{"formula": "BiSbTe3", "sg": "P2/m, #10", "case": "sheet, 1-layer", "xc": "r²SCAN+rVV10", "conduction band minimum below the vacuum level [eV]": 4.20}
{"formula": "Pb2SSe", "sg": "P4/nmm", "case": "(100) surface, 4.3 Å film", "xc": "PBEsol", "conduction band minimum below the vacuum level [eV]": 3.24}
{"formula": "Bi2Sb4Se3Te6", "sg": "C2/m, #12", "case": "sheet, 1-layer", "xc": "HSE06@PBE", "conduction band minimum below the vacuum level [eV]": 4.07}
{"formula": "(001)-oriented lithium metaaluminate surface", "sg": "P41212, #92", "case": "d_slab = 9.4 Å", "xc": "HSE06", "conduction band minimum below the vacuum level [eV]": 2.04}
{"formula": "(11-20)-oriented CdZnSSe surface", "sg": "P3m1, #156", "case": "d_slab = 6.1 Å", "xc": "PBEsol", "conduction band minimum below the vacuum level [eV]": 3.89}
{"formula": "(100)-oriented tetragonal hafnium dioxide surface", "case": "d_slab = 7.2 Å", "xc": "PBE0@PBE", "conduction band minimum below the vacuum level [eV]": 1.22, "observed": "HfO2 (phase not stated): electron affinity = 2.7 eV"}
{"formula": "2H-tin(IV) sulfide", "sg": "P-3m1, #164", "case": "sheet, 1-layer", "xc": "r²SCAN+D3(BJ)", "conduction band minimum below the vacuum level [eV]": 5.18, "observed": "SnS2 (P-3m1): electron affinity = 4.24 eV"}
{"formula": "baddeleyite-type NbNO", "sg": "P21/c", "case": "(001) surface, 7.7 Å film", "xc": "PBE", "conduction band minimum below the vacuum level [eV]": 4.92}